1. HCOOH* → HCOO* + H* on Mo(110) precovered with 5.3 Cl/nm², 1.12 nm² cell: r2SCAN+rVV10//rev-vdW-DF2 (remark: the same calculation in rev-vdW-DF2 missed its lab check on clean surfaces' barriers; the barrier may be too high, as the path starts above the reactants' lowest state; the layer rearranges into a higher form than its reference, and a lower one may exist) E<sub>TS</sub>(covered) − E<sub>TS</sub>(clean), both relative to the gas phase 0.79 eV